Computed values

According to r2SCAN+rVV10, with PBEsol+U's ε∞, monoclinic RbCrSnS4 in Pm has a static relative permittivity of 10. At the DFT (r2SCAN) level, monoclinic VSbO5 in Cc shows a static relative permittivity of 16. According to B3LYP, tetragonal Zn3BeS4 in I-42m has a static relative permittivity of 9. According to PBE0, Y3GaO6 in Cmc21 has a static relative permittivity of 13. At the r2SCAN+U, with PBEsol+U's ε∞ level, LiNiCoF6 in P42nm shows a static relative permittivity of 7. At the DFT (r2SCAN) level, tetragonal CsAgO in I4/mmm shows a static relative permittivity of 7. At the r2SCAN, with HSE06's ε∞ level, hexagonal Ba5Nb3O13 in P63/m shows a static relative permittivity of 10. According to r2SCAN+U, with HSE06's ε∞, brannerite-type copper metavanadate in C2/m has a static relative permittivity of 15.